DFT results

Formula & Method & Remark & Result \\
\hline
interstitial hydrogen in amorphous gallium zinc oxide (Ga:Zn = 5:1) & HSE06 (relaxed in HSE06) & a learned potential made the glass; not checked against measurements; leaves out levels buried in the valence band; some of its traps are shallow in r2SCAN, and may ionise in a larger cell & standard deviation over sites of the filled Kohn-Sham defect level (charge -1, as a hydroxyl beside two trapped electrons) 0.47 eV \\
oxygen vacancy in amorphous In–Zn–O (In:Zn = 2:1) & HSE06 & a learned potential made the glass; probably too shallow; leaves out levels buried in the valence band; some of its traps are shallow in r2SCAN, and may ionise in a larger cell & standard deviation over sites of the filled Kohn-Sham defect level (charge 0) 0.33 eV \\
interstitial hydrogen in amorphous indium gallium oxide (In:Ga = 3:1) & HSE06 (relaxed in HSE06) & a learned potential made the glass; not checked against measurements; leaves out levels buried in the valence band; some of its traps are shallow in r2SCAN, and may ionise in a larger cell & standard deviation over sites of the filled Kohn-Sham defect level (charge -1, as a hydroxyl beside two trapped electrons) 0.29 eV \\
hydrogen interstitial (H_i) in a-InGaZnO4 quenched at a rate of 270 K/ps & HSE06 & a learned potential made the glass; not checked against measurements; leaves out levels buried in the valence band; some of its traps are shallow in r2SCAN, and may ionise in a larger cell & standard deviation over sites of the filled Kohn-Sham defect level (charge -1, as a hydroxyl beside two trapped electrons) 0.44 eV \\
interstitial hydrogen in amorphous gallium zinc oxide (Ga:Zn = 2:1) & HISS & a learned potential made the glass; not checked against measurements; leaves out levels buried in the valence band; some of its traps are shallow in r2SCAN, and may ionise in a larger cell & standard deviation over sites of the filled Kohn-Sham defect level (charge -1, as a hydroxyl beside two trapped electrons) 0.54 eV \\
V_OH defect (one H inside an O vacancy) in a-In-Ga-Zn-O with In:Ga:Zn = 1:2:1 & HSE06 & a learned potential made the glass; not checked against measurements; leaves out levels buried in the valence band; some of its traps are shallow in r2SCAN, and may ionise in a larger cell & standard deviation over sites of the filled Kohn-Sham defect level (charge -1) 0.40 eV \\
an O vacancy in amorphous In-Ga-Zn oxide (In:Ga:Zn = 10:1:1) & HISS & a learned potential made the glass; leaves out levels buried in the valence band; some of its traps are shallow in r2SCAN, and may ionise in a larger cell & standard deviation over sites of the filled Kohn-Sham defect level (charge 0) 0.55 eV \\
H at an O vacancy site in amorphous Ga Zn oxide with Ga and Zn in the atomic ratio 1:1 & HSE06 & a learned potential made the glass; not checked against measurements; leaves out levels buried in the valence band; some of its traps are shallow in r2SCAN, and may ionise in a larger cell & standard deviation over sites of the filled Kohn-Sham defect level (charge -1) 0.51 eV \\
an O vacancy in amorphous In-Ga-Zn oxide (In:Ga:Zn = 2:3:1) & DD-PBE0 & a learned potential made the glass; may be too deep; leaves out levels buried in the valence band; some of its traps are shallow in r2SCAN, and may ionise in a larger cell & standard deviation over sites of the filled Kohn-Sham defect level (charge 0) 0.54 eV \\
interstitial H in amorphous In-Ga-Zn-O with an In:Ga:Zn atomic ratio of 1:3:2 & r²SCAN & a learned potential made the glass; not checked against measurements; leaves out levels buried in the valence band; some of its traps are shallow in r2SCAN, and may ionise in a larger cell & standard deviation over sites of the filled Kohn-Sham defect level (charge -1, as a hydroxyl beside two trapped electrons) 0.39 eV \\
interstitial hydrogen in amorphous indium gallium oxide (In:Ga = 1:5) & HISS & a learned potential made the glass; not checked against measurements; leaves out levels buried in the valence band; some of its traps are shallow in r2SCAN, and may ionise in a larger cell & standard deviation over sites of the filled Kohn-Sham defect level (charge -1, as a hydroxyl beside two trapped electrons) 0.41 eV \\
oxygen vacancy in amorphous Ga–Zn–O (Ga:Zn = 1:5) & HSE06 (relaxed in HSE06) & a learned potential made the glass; probably too shallow; leaves out levels buried in the valence band & standard deviation over sites of the filled Kohn-Sham defect level (charge 0) 0.34 eV \\